Computed values

| Formula | Space group | System | Functional | Remark | Result |
|---|---|---|---|---|---|
| orthorhombic Ca₅TaN₄F₂ | Amm2, no. 38 | neutral nitrogen vacancy (V_{N}) (5-fold site), 36 atoms/cell | DFT-r2SCAN | doubtful: a missing or small moment may come from starting with too little spin, or none | density of states within about 0.4 eV of the Fermi level 0.192 states/eV per atom |
| trigonal V₂W₅C₂N₅ | P3m1, no. 156 | - | TASK | - | density of states within about 0.4 eV of the Fermi level 0.305 states/eV per atom |
| trigonal Zr₃FeAl₃Si₂ | P31m, no. 157 | neutral iron-on-zirconium antisite defect (Fe_{Zr}), 27 atoms/cell | DFT-HSE06 | doubtful: the cells may be in different spin or electronic states, so their differences needn't come from the stated change | density of states within about 0.4 eV of the Fermi level 0.341 states/eV per atom; spin polarisation near the Fermi level 7.48 %; net spin moment of the cell 7.209 μB |
| monoclinic Hf₂IrSi₂ | C2/m, no. 12 | aluminum-for-silicon substitution (Al_{Si}), substituted fraction x = 1/12 | DFT-r2SCAN | - | density of states within about 0.4 eV of the Fermi level 0.319 states/eV per atom |
| Nb2IrSi2 | C2/m | neutral H interstitial, 30-atom cell | r2SCAN+SOC | - | density of states within about 0.4 eV of the Fermi level 0.435 states/eV per atom |
| cubic Sr₂TiTaO₆ | Fm-3m, no. 225 | rubidium-for-strontium substitution (Rb_{Sr}), substituted fraction x = 1/8 | DFT-HSE06 | - | density of states within about 0.4 eV of the Fermi level 0.162 states/eV per atom |
| Fe3Ge | Fm-3m | Ca substituting for Fe (next to 4 Fe and 4 Ge), 1 in 24 | DFT-r2SCAN | - | density of states within about 0.4 eV of the Fermi level 0.617 states/eV per atom; spin polarisation near the Fermi level -50.29 %; net spin moment of the cell 56.73 μB; largest spin moment on one atom 2.804 μB |
| triclinic Ni₂Sn₂Sb | P-1, no. 2 | bismuth-for-antimony substitution (Bi_{Sb}), substituted fraction x = 1/6 | HISS | - | density of states within about 0.4 eV of the Fermi level 0.304 states/eV per atom |
| orthorhombic ordered Zr₀.₅Ti₁.₅N | Amm2, no. 38 | neutral titanium vacancy (V_{Ti}) (site 2 of 2), 24 atoms/cell | DFT-r2SCAN | - | density of states within about 0.4 eV of the Fermi level 0.564 states/eV per atom |
| Sc8Se | P-62m | - | DFT-r2SCAN | - | density of states within about 0.4 eV of the Fermi level 1.042 states/eV per atom |
| monoclinic niobium diselenide (NbSe₂) | Cm, no. 8 | - | rVV10 | - | density of states within about 0.4 eV of the Fermi level 0.756 states/eV per atom |
| tetragonal Ca₂Pt₄Al₃Si | P-4m2, no. 115 | - | DFT-HSE06 | - | density of states within about 0.4 eV of the Fermi level 0.374 states/eV per atom |
| tetragonal Zr₂PbO₂ | I4/mmm, no. 139 | neutral interstitial boron atom (Bᵢ), 25 atoms/cell | HSEsol | - | density of states within about 0.4 eV of the Fermi level 0.237 states/eV per atom |
| orthorhombic Ca₆Zn₅Ga | Cmmm, no. 65 | - | r2SCAN+SOC | - | density of states within about 0.4 eV of the Fermi level 0.572 states/eV per atom |
| Au2GaSn2 | Cmc21 | Cd substituting for Ga, 1 in 6 | DFT-r2SCAN | - | density of states within about 0.4 eV of the Fermi level 0.299 states/eV per atom |
| cubic Laves phase NbCr₂ | - | lead-for-chromium substitution (Pb_{Cr}), substituted fraction x = 1/16 | LAK | - | density of states within about 0.4 eV of the Fermi level 0.840 states/eV per atom |
| Pd6NiAg | P4/mmm | neutral Pd vacancy (next to 4 Ni and 8 Pd), 32-atom cell | DFT-PBEsol | - | density of states within about 0.4 eV of the Fermi level 1.312 states/eV per atom; spin polarisation near the Fermi level -29.71 %; net spin moment of the cell 7.461 μB; largest spin moment on one atom 0.905 μB |
| monoclinic Ag₃TeS₃ | P2₁/m, no. 11 | neutral tellurium-on-silver antisite defect (Te_{Ag}) (5-fold site), 28 atoms/cell | DFT-HSE06 | - | density of states within about 0.4 eV of the Fermi level 0.266 states/eV per atom |
| monoclinic Sn₅HgSe₆ | C2/m, no. 12 | - | optPBE-vdW | - | density of states within about 0.4 eV of the Fermi level 0.270 states/eV per atom |
| triclinic CuI₃ | P-1, no. 2 | - | HSE12s | - | density of states within about 0.4 eV of the Fermi level 0.448 states/eV per atom |
| hexagonal Nb₄AlC₂P | P-6m2, no. 187 | silicon-for-aluminum substitution (Si_{Al}), substituted fraction x = 1/4 | DFT (LDA) | - | density of states within about 0.4 eV of the Fermi level 0.389 states/eV per atom |
| orthorhombic PtPd₁₄Cu | Amm2, no. 38 | neutral interstitial oxygen atom (Oᵢ), 48 atoms/cell | DFT-HSE06 | - | density of states within about 0.4 eV of the Fermi level 1.105 states/eV per atom |
| V2Mo2Ge3Si5 | Amm2 | W substituting for V (next to 3 Ge and 7 Si), 1 in 6 | rev-vdW-DF2 | - | density of states within about 0.4 eV of the Fermi level 0.338 states/eV per atom |
| RuPt4Cu2Al | P4/mmm | neutral Al-on-Cu antisite (next to 8 Pt and 4 Ru), 32-atom cell | DFT-HSE06 | - | density of states within about 0.4 eV of the Fermi level 0.492 states/eV per atom |